{"formula": "Pt₂InSb", "sg": "P-6m2", "case": "Hᵢ defect", "xc": "r2SCAN", "binding energy of one added H atom [eV]": -0.64, "volume that one added H atom takes up [Å³]": 5.8, "change of the cell's net moment with one H atom added [μB]": 0.00}